Simulation summary

We ran optB88-vdW//rev-vdW-DF2 on the reaction cyclo[CH2CH2CH2CHCH]* → cyclo[CH2CH2CHCHCH]* + H* on Si/Ti-terminated C54-TiSi2(131) (axes a < b < c) (remark: the same calculation in rev-vdW-DF2 missed its lab check) and found that its activation barrier from the adsorbed reactant is 0.58 eV and its energy of the transition state relative to the gas-phase reactant is -0.68 eV.
We ran r²SCAN+rVV10//rev-vdW-DF2 on the reaction H2* → 2 H* on Al-terminated Al3Ti(110) precovered with 11.4 Cl per nm² (1.4 nm² cell) (remark: not checked against measurements; the surface itself rearranges; an adsorbed state may be short-lived; the layer rearranges into a lower form than its reference; the layer has a lower arrangement that the search missed; may include a further rebuilding of the surface) and found that its reaction energy (each species adsorbed separately) is -0.68 eV.
When the gas-phase proton-transfer reaction W(OH)3Cl3 + H2O → W(OH)4Cl2 + HCl is calculated with PW6B95-D3(BJ)//ωB97X-D3(BJ) (remark: the same calculation in ωB97M-V missed its lab check on transition metals' reaction enthalpies), the reaction enthalpy at 298 K is -0.6 kJ/mol.
We ran DD-PBE0 on HSE06 geometries on an interstitial F atom complexed with Nb at the Hf position in monoclinic HfO2 (P2_1/c) (charge -2, spin 1, about C1 symmetry, nucleus: O with 2 Hf at 2.00 to 2.01 Å and 1 Nb at 2.09 Å, 2.09 Å from the atom with the most spin) (remark: the sign means little, as η is near 1) and found that its quadrupole coupling eQVzz/h of ¹⁷O is 1.78 MHz.
We ran LAK on r²SCAN geometries on an O atom (bonded to 1 Ga and 2 Zn at 1.81 to 1.94 Å) in amorphous indium gallium zinc oxide with an atomic ratio of In:Ga:Zn = 1:4:1 (quenched sample no. 6, free of defects) (remark: such values missed their lab check; a learned potential made the glass) and found that its quadrupole coupling C_Q of ¹⁷O is 4.01 MHz.
We ran harmonic transition-state theory on RPBE//rev-vdW-DF2 on the reaction Al(N(CH3)2)2(EtCp)* → Al(N(CH3)2)2* + (EtCp)* on Al/Ru-terminated RuAl(110) and found that its log10 of the backward rate constant in s⁻¹ (300 °C, per site at unit coverages) is 4.4 and its log10 of the reaction probability per collision from the gas (300 °C) is -5.3.
When Si at the Ga position complexed with O at the P position in gallium phosphide (GaP) (charge +1, spin 1/2, about Cs symmetry, nucleus: Ga with 4 P at 2.36 to 2.38 Å, 3.8 Å from the atom with the most spin, mean of 2 alike) is calculated with PBEsol on HSE06 geometries (remark: this charge is never the stable one; the isotropic part lacks core polarization), the isotropic ⁶⁹Ga hyperfine coupling a is 44.8 MHz and the axial ⁶⁹Ga hyperfine coupling b (A∥ = a + 2b) is 2.66 MHz.
We ran CCSD(T)//ωB97X-D3(BJ) on gaseous SiF3(NEt2) (name: (diethylamino)trifluorosilane) (remark: not checked against measurements) and found that its vertical ionization energy is 9.34 eV and its adiabatic ionization energy is 8.76 eV.
We ran HSE06 ΔSCF on r²SCAN+rVV10 geometries on a surface In atom (bonded to 3 As, and to N of the adsorbate; 0.2 Å below the adsorbate-free surface's top heavy atom) beside the adsorbed product of the step Hf(NMe2)4 → Hf(NMe2)3* + NMe2* on clean (110) surface of InAs (surface coverage 0.64 nm⁻²) (remark: its lab check passed, but had no case like this; its calibration, in a metal, may not carry over; the product may have lower forms) and found that its core-level In 3d5/2 binding energy (from the vacuum level of the adsorbate-free surface, calibrated to one measured line) is 448.63 eV.
We ran harmonic transition-state theory on optB88-vdW//rev-vdW-DF2 on the dissociation of adsorbed CH3CH(CH3)OH into adsorbed CH3CH(CH2)OH and H on CO-precovered Ru(0001) (9.8 CO per nm²) (lateral cell area: 1.02 nm²) (remark: the same calculation in rev-vdW-DF2 missed its lab check on clean surfaces' barriers; any barrier to entering the layer is left out; may be too fast, as any rise to the separated fragments isn't counted) and found that its log10 of the reaction probability per collision from the gas (300 °C, if the layer doesn't block it) is -4.7.
We ran r²SCAN on SiC (P63mc) (wurtzite structure, in tension along [0001], other stresses relaxed) and found that its transverse strain (along [2-1-10], at 1% tensile strain) is -0.1 %, its transverse strain (along [2-1-10], at 2.5% tensile strain) is -0.2 %, its transverse strain (along [2-1-10], at 5% tensile strain) is -0.3 %, its transverse strain (along [2-1-10], at 7.5% tensile strain) is -0.3 %, its transverse strain (along [2-1-10], at 10% tensile strain) is -0.4 % and its transverse strain (along [2-1-10], at 12.5% tensile strain) is -0.4 %.
We ran binary-encounter-Bethe (BEB) theory on G0W0 levels//ωB97X-D3(BJ) on gaseous CClI2 (name: chlorodiiodomethyl radical) (remark: not checked against measurements) and found that its total electron-impact ionization cross section at 70 eV is 16.1 Å², its total electron-impact ionization cross section at 100 eV is 14.9 Å², its total electron-impact ionization cross section at 200 eV is 11.0 Å², its total electron-impact ionization cross section at 500 eV is 6.11 Å² and its total electron-impact ionization cross section at 1000 eV is 3.61 Å².
We ran rev-vdW-DF2 on iron cluster (n = 6) on a bare MgO(100) substrate (lowest-energy structure found, unreacted with the surface) (remark: the same calculation in r2SCAN+rVV10 missed its lab check; a larger cell may hold a lower, longer shape) and found that its energy to split into adsorbed clusters of 4 and 2 atoms is 3.09 eV.
We ran rev-vdW-DF2 on r²SCAN+rVV10 geometries on one Ar atom in amorphous As2Se3 network (deepest energy well in a single cell, centered 2.69 Å from the closest atom of the undisturbed matrix, with a closest contact of 3.35 Å between Ar and Se) (remark: not checked against measurements; a learned potential made the glass) and found that its solution energy (from the free gas, negative if bound) is 0.05 eV.
We ran HSE06 on r²SCAN geometries on an O atom (bonded to 1 In, 1 Ga and 1 Zn; 2.47 Å from the defect) at interstitial H (charge -1; as H on metal; nearest metals Zn at 1.6 Å, Ga at 1.7 Å, Zn at 3.0 Å, Ga at 3.2 Å and In at 3.3 Å) in InGaZnO4 quenched into the amorphous state at 3 K ps⁻¹ (remark: such values missed their lab check; a learned potential made the glass; usually not the lowest form at this charge) and found that its quadrupole coupling C_Q of ¹⁷O is 3.22 MHz.
When HF + Ge(OH)3(NHGeF3) → GeF4 + Ge(OH)3(NH2) (in water) (1 M undissociated species in pure water, implicit solvent only) is calculated with LC-ωPBE-D3(BJ)/SMD//B3LYP-D4 (remark: checked against only a few measurements; the continuum hydrates HF too weakly), the Gibbs energy of reaction at 25 °C is 2.3 kJ/mol.
We ran LAK with a full core hole on r²SCAN geometries on an O atom (neighbours Ga at 1.84 Å (which has 5 O), In at 2.09 Å (5 O), In at 2.17 Å (6 O)) in amorphous indium gallium zinc oxide with an atomic ratio of In:Ga:Zn = 4:1:1 (pristine, quenched model 6, 1 eV broadening, energies calibrated against the measured ZnO peak) (remark: such values missed their lab check; a learned potential made the glass) and found that its onset of the O K-edge absorption (where the cross-section reaches 0.25 Mb) is 531.76 eV, its centroid of the O K-edge absorption (over 528 to 548 eV) is 538.42 eV, its peak energy of the O K-edge absorption (1st of 2 peaks) is 533.5 eV and its peak energy of the O K-edge absorption (2nd of 2 peaks) is 539.1 eV.
When the reaction In(CH3)3(g) + H* → In(CH3)2* + CH4(g) (exchange with a surface group; the molecule's C atom bonds to the surface group's H atom, and the rest of the molecule stays on the surface) at a surface N atom on H-passivated InN(000-1) (θ(H) = 3/4, in-plane cell area 1.30 nm²) is calculated with r²SCAN+rVV10 (remark: not checked against measurements), the activation barrier (from the adsorbed state) is 1.43 eV, the transition-state energy (relative to the separated reactants) is -0.41 eV and the reverse barrier (from the adsorbed products) is 0.56 eV.
When an interstitial H atom complexed with C at the N position in c-BN (charge 0, Cs symmetry, local vibrational mode: the 2nd highest of 2, a bend or wag of H across its bond to C) is calculated with RPBE at r²SCAN's lattice, the harmonic wavenumber is 1739 cm-1.
When the reaction SiFI2* → SiI2* + F* on Ni/Si-terminated NiSi(010) (axes b < a < c) is calculated with r²SCAN+rVV10//rev-vdW-DF2 (remark: the same calculation in rev-vdW-DF2 missed its lab check; further bonds break past the saddle), the activation barrier from the adsorbed reactant is 0.63 eV.
We ran DD-PBE0 on HSE06 geometries on Cd at the In position complexed with Cd at the In position in indium phosphide (InP) (charge -1, spin 1/2, about C2v symmetry, nucleus: P with 2 In at 2.52 Å and 2 Cd at 2.60 Å, with the most spin) (remark: probably depends on the cell's size; the isotropic part lacks core polarization) and found that its isotropic ³¹P hyperfine coupling a is 28.2 MHz and its axial ³¹P hyperfine coupling b (A∥ = a + 2b) is 88.8 MHz.
We ran GGA-PBEsol on wurtzite AlN with Ca on 25% of the cation sites and Sn on 25% of the cation sites (stress-free, one quasi-random Al24Ca12Sn12N48 cell) (remark: the same calculation in r2SCAN+rVV10 missed its lab check; the gap is narrow, which makes responses unsure) and found that its electromechanical coupling kt² is 9.9 %.
We ran ωB97X-D3(BJ) on the gas-phase protolysis Pt(CH3)3Cp + HCOOH → Pt(HCOO)(CH3)3 + CpH and found that its reaction entropy at 298 K and 1 bar is -0.4 J/(mol K) and its zero-point contribution to the reaction enthalpy is -2.7 kJ/mol.
We ran r²SCAN+rVV10//rev-vdW-DF2 on Co(CH3N(CH2)CH2CH2N(CH3)CH3) adsorbed on Al/Co-terminated CoAl(110) precovered with 5.5 AlCl per nm² (0.91 nm² cell) (remark: the same calculation in rev-vdW-DF2 missed its lab check on clean surfaces; the energy of spin polarization is rev-vdW-DF2's; an adsorbed state may be short-lived; the slab's lower magnetic state isn't used) and found that its formation energy (against Co(s), CH4(g), NH3(g) and H2(g)) is 6.50 eV.
When interstitial O near the interface of Al2SiO5 on GaN(0001) (1.3 Å into the amorphous Al2SiO5 from interface 2, the N face, (000-1), of GaN against Al2SiO5, bonded to 2 Al + 1 Si at charge +2, bonded to 3 Al at charge -2) is calculated with HISS (remark: one site in one model; a metastable level in HSE06; the defect moves or rebonds away from this site; its depth differs with its charge; the same calculation in HSE06 missed its lab check), the transition level above valence band of GaN (0/-1) is 3.25 eV.
We ran RPBE on C migration along the Σ9 (221)[1-10] symmetrical tilt grain boundary in fcc Au (remark: the same calculation in r2SCAN missed its lab check) and found that its segregation energy from its most stable site in bulk Au (negative if bound) is -0.50 eV.
When a free-standing 1.11 nm thick (10-10) film of Ni2Al3 (P-3m1) (10 atomic layers, both faces Al-terminated) is calculated with RPBE on rescaled r²SCAN geometries (remark: this method missed its lab check on elements' work functions), the work function is 3.92 eV.
When the gas-phase proton-transfer reaction SiCl3I + HI → SiCl2I2 + HCl is calculated with PW6B95-D3(BJ)//ωB97X-D3(BJ), the reaction enthalpy at 298 K is 15.2 kJ/mol.
We ran rev-vdW-DF2 on an ordered monolayer of the alcohol C4H10O (R-OH → RO* + ½ H2, R = butyl) on clean Cu(100) (packing density 4.51 molecules/nm², 2 per supercell) (remark: not checked against measurements) and found that its reaction energy per molecule (from the uncoated surface and the gas, negative if favourable) is -0.70 eV, its reaction energy per area (from the uncoated surface and the gas, negative if favourable) is -3.1 eV/nm² and its work function of the uncoated surface is 4.81 eV.
We ran r²SCAN+rVV10 on a ferroelectric o-phase (Pca21) HfO2 (001) layer between two grounded W (110) contacts (8 cation planes thick, bcc W strained to fit the film, abrupt single-domain model, polarization counted from cubic fluorite, with 1/2 O added and 1/2 H added for each outermost cation at its top interface, polarized toward the top interface, planes counted from the interface that the polarization points away from) (remark: not checked against measurements) and found that its density of states at the Fermi level in cation plane 7 is 0.0045 per eV per cation and its density of states at the Fermi level in cation plane 8 is 0.080 per eV per cation.
When aqueous H2O2 with NH3 oxidizing the Ge-Ge bond of the germanium model cluster GeH(GeH3)(OH)-GeH3 (concerted oxidation pathway, 3 extra explicit waters, 1 mol L⁻¹ pre-associated etchant) is calculated with PBE0-D3(BJ)/SMD//B3LYP-D4 (remark: this method missed its lab check; ωB97M-V's barriers for Ge and SiGe are far above those from measured etch rates), the Gibbs energy barrier at 25 °C (largest rise from the reactants or any minimum reached first) is 99.1 kJ/mol and the log10 of the Eyring rate per bond in s⁻¹ (25 °C, 1 mol/L of preassociated etchant) is -4.6.
We ran r²SCAN ΔSCF on r²SCAN+rVV10 geometries on an O atom (in C3H9O4Si; bonded to O and Si) of the adsorbed product of the step O-SiMe2(OMe)* + O3 → O-SiMe(OMe)(OOOMe)* (earlier: SiMe2(OMe)2 binds at O-H and loses OMe as MeOH) on α-cristobalite SiO2 (101) with silanol number αOH = 4.9 nm⁻² (single silanols) (surface coverage 0.61 nm⁻²) (remark: not checked against measurements; the product may have lower forms) and found that its initial-state part of the O 1s shift (relative to O bonded to O in gaseous O3) is -1.20 eV.